TiO2 (space group P3221) by WC -> formation energy -3.08 eV per atom; vs experiment: TiO2 (phase not stated): formation enthalpy -944.7 kJ/mol (298 K)